Mg₃GaN [Pm3̄m, #221] by HISS → B0 82 GPa
Sc₂MoZn [P4/mmm, #123] by MACE-MPA-0 (machine-learned potential) → B0 73 GPa
Be₂Ge₂P₃Bi [C2, #5] by PET-OMat-S (machine-learned potential) → B0 68 GPa
ScV3B8 [P6/mmm] by PBEsol → B0 270 GPa